Task: estimate the ωB97M-V//ωB97X-D3(BJ) result for the reactant complex of the gas-phase oxidative addition Ir(C2H4)(acac) + HCl → IrH(C2H4)(acac)Cl (singlet; acac: acetylacetonate) (remark: not checked against measurements).
Answer: enthalpy at 298 K relative to the separated reactants -91.4 kJ/mol

Q: What does ωB97M-V//ωB97X-D3(BJ) give for the reactant complex of the gas-phase reaction Hf(CH3O)3Cp + SiH(NH2)3 → HfH(CH3O)3 + Si(NH2)3(cyclo[CHCHCHCHCH]) (singlet; second reactant: a molecular model of a hydride on nitride; surface modeled: silicon nitride) (remark: not checked against measurements)?
A: The enthalpy at 298 K relative to the separated reactants is -43.8 kJ/mol.